Task: estimate the r²SCAN result for TaCoNi4 in P6/mmm.
Answer: μ_Ta -0.16 μB, μ_Co 1.21 μB and μ_Ni 0.13 μB

Task: estimate the r²SCAN result for ZrNbCr4 in F-43m.
Answer: Zr 4d electron count per atom (filled states) 3.0, centroid of the occupied Zr 4d PDOS (E<sub>F</sub> = 0) -2.09 eV, Nb 4d electron count per atom (filled states) 4.2, centroid of the occupied Nb 4d PDOS (E<sub>F</sub> = 0) -2.08 eV, Cr 3d electron count per atom (filled states) 5.2 and centroid of the occupied Cr 3d PDOS (E<sub>F</sub> = 0) -1.87 eV

Task: estimate the r2SCAN+U+rVV10 result for VHCl4 in C2/c, monoclinic.
Answer: calculated direct gap E<sub>g</sub>^dir 1.45 eV

Task: estimate the r2SCAN+rVV10 result for the 121Sb Mössbauer resonance in RbSnSbSe<sub>3</sub> in No. 11.
Answer: isomeric shift of Sb referred to InSb -8.19 mm/s, electric quadrupole interaction parameter eQV_zz for antimony 1.70 mm/s, principal EFG component V<sub>zz</sub> at the Sb site -3.88 ×10²¹ V/m² and quadrupole asymmetry parameter for antimony 0.08

Q: What does r²SCAN give for Na<sub>3</sub>Y(CO<sub>3</sub>)<sub>3</sub> in No. 40?
A: The elastic stiffness constant C<sub>11</sub> is 155 GPa, the elastic stiffness constant C<sub>12</sub> is 39.1 GPa, the elastic stiffness constant C<sub>13</sub> is 51.6 GPa, the elastic stiffness constant C<sub>22</sub> is 142 GPa, the elastic stiffness constant C<sub>23</sub> is 47.9 GPa and the elastic stiffness constant C<sub>33</sub> is 83.2 GPa.

Q: What does HSE give for C12H8CoN10 in C2/m?
A: The calculated band-gap energy is 3.04 eV.

Q: What does r²SCAN give for AgB<sub>2</sub>S<sub>4</sub>O<sub>16</sub> in No. 2?
A: The K/G is 1.96, the v<sub>l</sub> is 3.81 km/s, the transverse elastic wave velocity v<sub>t</sub> is 2.10 km/s, the mean sound velocity v<sub>m</sub> is 2.34 km/s, the Debye characteristic temperature is 297 K and the κ<sub>min</sub> is 0.81 W m-1 K-1.

Q: What does r2SCAN+rVV10 give for NiPtBi in No. 164?
A: The magnetization is 0.072 T and the spin polarization at the Fermi level is -16 %.

Q: What does HSE give for silver bismuth sulphide (AgBiS<sub>2</sub>) in No. 166?
A: The calculated direct gap E<sub>g</sub>^dir is 2.68 eV, the bandgap calculated with spin–orbit coupling (SOC) is 1.31 eV and the calculated direct gap E<sub>g</sub>,dir with spin-orbit coupling included is 2.25 eV.
As measured, AgBiS2 (phase not stated) has a band gap of 0.9 eV (reflectivity).

Task: estimate the r²SCAN result for Zr<sub>2</sub>Ag<sub>2</sub>Al in No. 65.
Answer: electronic DOS at the Fermi energy 0.53 per eV per atom

Q: What does r2SCAN+U give for ZnFeVO4 in C2/m?
A: The elastic stiffness constant C<sub>44</sub> is 66.6 GPa, the elastic stiffness constant C<sub>55</sub> is 67.1 GPa, the elastic stiffness constant C<sub>66</sub> is 65.3 GPa, the elastic stiffness constant C<sub>15</sub> is -11.8 GPa, the elastic stiffness constant C<sub>25</sub> is 19.0 GPa and the elastic stiffness constant C<sub>35</sub> is -1.1 GPa.

Q: What does r2SCAN+rVV10 give for Cs2NaYSb2 in Ibam?
A: The Sb quadrupolar coupling magnitude is 131 MHz and the highest zero-field quadrupole resonance frequency of the Sb nuclei is 38.9 MHz.